Calculated properties

PET-OMAD-S (machine-learned potential) predicts that Cu4Cd3GeBi4 (space group P-43m) (remark: without LO-TO splitting) has a maximum zone-center phonon frequency (no LO-TO splitting) of 155 1/cm. PBEsol+DMFT predicts that CrSeS (space group P3m1) (on the lattice of VSeS) has a maximum long-time d-shell magnetic moment in the paramagnetic phase of 2.338 Bohr magnetons and a maximum instantaneous local moment of a d shell of 2.833 Bohr magnetons. HSE06+D3(BJ) predicts that nitrogen dioxide (space group P21/c) has a theoretical direct band gap of 4.228 eV. DFT-LDA predicts that NaNbSe2 (space group P-6m2) (remark: doubtful: it includes the strain energy of another functional's geometry) has an E_form of -1.07 eV/atom. DFT (PBEsol) gives Hg8SeTe7 (space group Pmm2) (+1.2% biaxial strain in the (001) plane) a volume of 34.1 A^3/atom. PET-OMat-S (machine-learned potential) predicts that Cu5NiAl6 (space group Cmmm) has a frequency of the lowest Γ-point optical mode (negative values denote imaginary frequencies) of 12.20 1/cm. DFT-LDA predicts that Cr3S4 (space group R-3) (at 8 GPa) has a density of states within about 0.4 eV of the Fermi energy of 0.622 states/eV per atom. r2SCAN meta-GGA gives Pb4SrTe5 (space group R-3m) (+1.6% biaxial strain in the (0001) plane) an electron effective mass of 0.20 m0. r2SCAN meta-GGA predicts that Cs2Mg2KTlTe4 (space group Cm) (+4.5% shear strain between [100] and [010]) has an electron effective mass of 0.69 m0. DFT (PBEsol) gives TaNb4VC3 (space group Cm) a density of states within about 0.2 eV of the Fermi energy of 0.419 states/eV per atom. PET-MAD-S 1.6 (machine-learned potential) predicts that La2AsTe (space group Cmme) has a frequency of the lowest Γ-point optical mode (negative values denote imaginary frequencies) of 49.16 1/cm. HSE06 hybrid DFT gives palladium disulfide (space group Pnnm) a density of states within about 0.2 eV of the Fermi energy of 0.359 states/eV per atom.